First-principles data

Q: What does PBE give for Ba2HfO4 (space group I4/mmm, tetragonal)?
A: The lowest optical phonon frequency at Γ (imaginary shown as negative) is 83.41 1/cm, the ⟨ε∞⟩ is 4.360, the directionally averaged long-wavelength refractive index is 2.088 and the optical anisotropy Δn (ne − no) is 0.024.

Task: estimate the PBEsol result for ordered Mg0.5Zn0.5O (space group R3m, rhombohedral) (-2.25% (10-10) biaxial strain, out-of-plane dimension fixed).
Answer: lowest optical phonon frequency at Γ (imaginary shown as negative) 109.6 1/cm

Q: What does SevenNet-l3i5 (machine-learned potential) give for ordered In0.5Al0.5P0.5Sb0.5 (space group P-4m2, tetragonal) (uniaxial [100] strain of -3%)?
A: The lowest optical phonon frequency at Γ (imaginary shown as negative) is 50.58 1/cm.

Q: What does PET-OMat-S (machine-learned potential) give for Zr3Sn3N8 (space group R-3m, rhombohedral)?
A: The lowest optical phonon frequency at Γ (imaginary shown as negative) is 84.01 1/cm.

Task: estimate the revPBE result for hexagonal potassium bismuthide (space group P63/mmc, hexagonal).
Answer: lowest optical phonon frequency at Γ (imaginary shown as negative) 27.64 1/cm

Task: estimate the PET-OMat-S (machine-learned potential) result for TiWAs2 (space group Imm2, orthorhombic) (under biaxial strain of -1% in the (010) plane).
Answer: lowest optical phonon frequency at Γ (imaginary shown as negative) 139.6 1/cm

Task: estimate the rigid-ion Morse (force field) result for Cu2O (space group Pn-3m) (+1.5% biaxial strain in the (001) plane, other dimensions held).
Answer: lowest optical phonon frequency at Γ (imaginary shown as negative) 46.43 1/cm

Q: What does PET-MAD-S 1.6 (machine-learned potential) give for Ba2SrPbO (space group P4/mmm) (+3.6% biaxial strain in the (001) plane, other dimensions held)?
A: The lowest optical phonon frequency at Γ (imaginary shown as negative) is 41.49 1/cm.

Q: What does LDA give for ordered SnS0.5Se0.5 (space group Pmn21, orthorhombic) (external pressure of 1.5 GPa)?
A: The lowest optical phonon frequency at Γ (imaginary shown as negative) is 39.60 1/cm.

Experimentally, BaZrO3 (Pm-3m) has an electronic permittivity of 4.
Q: What does PBEsol give for cubic perovskite barium zirconate (relaxed from Pm-3m)?
A: The lowest optical phonon frequency at Γ (imaginary shown as negative) is 88.59 1/cm, the ⟨ε∞⟩ is 4.934, the directionally averaged long-wavelength refractive index is 2.221 and the optical anisotropy Δn (ne − no) is 0.000.

Q: What does PBEsol give for ordered Mg0.25Zn0.75S0.75Te0.25 (space group P3m1, trigonal) (uniaxial [11-20] strain of +3%)?
A: The lowest optical phonon frequency at Γ (imaginary shown as negative) is 41.27 1/cm.

Task: estimate the PBE result for hexagonal WC (space group P-6m2) (-1% biaxial strain in the (0001) plane).
Answer: lowest optical phonon frequency at Γ (imaginary shown as negative) 575.5 1/cm

Task: estimate the MACE-MPA-0 (machine-learned potential) result for ordered PbZr0.5Hf0.5O3 (space group P4mm, tetragonal).
Answer: lowest optical phonon frequency at Γ (imaginary shown as negative) -58.51 1/cm

Q: What does MACE-MPA-0 (machine-learned potential) give for CrRh2O4 (space group Fd-3m, cubic)?
A: The lowest optical phonon frequency at Γ (imaginary shown as negative) is 103.2 1/cm.

Task: estimate the PBEsol result for silicon (space group C2/m, monoclinic).
Answer: lowest optical phonon frequency at Γ (imaginary shown as negative) 66.63 1/cm

In experiments on GaN (P63mc) at ambient pressure, the electronic permittivity is 5.35 and the refractive index is 2.6 (at 400 nm).
Q: What does PBEsol give for gallium nitride (external pressure of 16 GPa)?
A: The lowest optical phonon frequency at Γ (imaginary shown as negative) is 129.7 1/cm, the ⟨ε∞⟩ is 5.486, the directionally averaged long-wavelength refractive index is 2.342 and the optical anisotropy Δn (ne − no) is 0.036.

Task: estimate the PBE result for ordered Mg0.5Hg0.5Se (space group R3m, rhombohedral) (under biaxial strain of -0.8% in the (0001) plane).
Answer: lowest optical phonon frequency at Γ (imaginary shown as negative) 32.86 1/cm

Task: estimate the PBE result for θ-tantalum nitride.
Answer: lowest optical phonon frequency at Γ (imaginary shown as negative) 513.2 1/cm

Task: estimate the PBE result for a freestanding sheet of gallium antimonide.
Answer: lowest optical phonon frequency at Γ (imaginary shown as negative) -100.7 1/cm

Q: What does MACE-MPA-0 (machine-learned potential) give for sodium lanthanum titanate (space group P4/mmm, tetragonal)?
A: The lowest optical phonon frequency at Γ (imaginary shown as negative) is -40.03 1/cm.

Q: What does PBE+D3(BJ) give for ordered Hf0.5Ti0.5Cl4 (space group P2, monoclinic) (uniaxial [001] strain of +1.5%)?
A: The lowest optical phonon frequency at Γ (imaginary shown as negative) is 38.28 1/cm and the ⟨ε∞⟩ is 3.514.

Q: What does PET-OMAD-S (machine-learned potential) give for a sheet of MoSSe (+2.4% biaxial strain in its plane)?
A: The lowest optical phonon frequency at Γ (imaginary shown as negative) is 118.7 1/cm.

Task: estimate the Tersoff (force field) result for SiGe (space group Imm2).
Answer: lowest optical phonon frequency at Γ (imaginary shown as negative) 114.5 1/cm

Q: What does GFN1-xTB (tight binding) give for GeSi7 (space group Amm2) (at 3 GPa)?
A: The lowest optical phonon frequency at Γ (imaginary shown as negative) is 71.42 1/cm.